DFT results

We ran r2SCAN on a (110)-oriented surface of Mn3Co (space group No. 225) (4.0 Å slab) and found that its surface energy γ is 1.59 J/m2.

We ran r2SCAN on Se_As (next to 4 Ga) in ordered In0.5Ga0.5As0.5Sb0.5 (space group No. 115) (site fraction 1/8) and found that its lattice parameter along the a axis is 4.353 Å, its c-axis length is 12.24 Å, its ⟨d⟩ from the doped site to its 4 NNs is 2.643 Å and its ΔV/V (per-atom volumes) is 0.988 %.

We ran PBEsol on a neutral Pt vacancy (site 1 of 5) in NbPt12Al3 (space group P4/mmm) (32-atom cell) and found that its density of states N(E) averaged over approximately EF ± 0.4 eV is 0.429 states/eV per atom.

We ran PBEsol on TiMn2Pt3 (space group Cmmm) (remark: not the ground state; without LO-TO splitting) and found that its top zone-centre optical mode is 288 cm^-1.

We ran r2SCAN on neutral Mg_Ba in BaMg2Ag4Zn (space group No. 166) (supercell size: 32 atoms) and found that its average outward relaxation of the first-neighbor shell around the defect is -0.043 Å and its maximum displacement of a host atom from its unrelaxed position is 0.122 Å.

We ran SevenNet-l3i5 (machine-learned potential) on ScTiAg4 (space group No. 123) and found that its min. optical phonon freq. at Γ (imag. as negative) is 79.09 cm^-1.

We ran HISS on a (100) slab of Zn2InAl2 (thickness t ≈ 10 Å (ordered-cell indices)) (remark: doubtful) and found that its density of states N(E) averaged over approximately EF ± 0.2 eV is 0.312 states/eV per atom.

We ran HSE06 on neutral Li_i in BaAl2S2Se2 (space group No. 66) (supercell size: 42 atoms) and found that its computed largest energy gap near the Fermi level is 3.459 eV, its computed E_LUMO − E_HOMO is 0.621 eV, its cell spin magnetic moment is 1 μ_B and its largest local spin magnetic moment μ_spin is 0.102 μ_B.

We ran HSE06 on the (10-10) surface of BaSr (space group P-3m1) (3.7 Å film) and found that its computed band gap is 0.00 eV.

We ran HSE03 on a (110)-oriented surface of MnRh5In4 (space group No. 123) (6.7 Å slab) (remark: doubtful: it includes the strain energy of another functional's geometry) and found that its surface energy γ is 1.43 J/m2.

When a (11-20)-oriented surface of CuGeAsSe (space group No. 160) (5.9 Å slab) is calculated with vdW-DF2 (remark: doubtful), the density of states N(E) averaged over approximately EF ± 0.2 eV is 0.479 states/eV per atom.

We ran r2SCAN+D3(BJ) on Sb_Nb in 1T-niobium disulfide (site fraction 1/9) and found that its lattice parameter along the a axis is 3.428 Å, its c-axis length is 5.838 Å, its ⟨d⟩ from the doped site to its 6 NNs is 2.518 Å and its ΔV/V (per-atom volumes) is 2.779 %.

When Ga3AlAs3Sb (space group Cm) is calculated with r2SCAN, the median energy of optical transitions is 4.133 eV.

When S_C in Hf2TlC (space group No. 194) (dopant: S, 25%) is calculated with HSE06, the density of states N(E) averaged over approximately EF ± 0.4 eV is 0.272 states/eV per atom.

We ran r2SCAN+D3(BJ)-ATM on ordered Cd0.6Zn0.4Se (space group No. 8) and found that its cell volume per atom is 25.9 Å^3/atom.

We ran evGW@r2SCAN on neutral Cd_Mg (site 1 of 3) in ordered Mg0.75Cd0.125Zn0.125S (space group No. 123) (supercell size: 32 atoms) and found that its computed largest energy gap near the Fermi level is 1.445 eV and its computed E_LUMO − E_HOMO is 1.445 eV.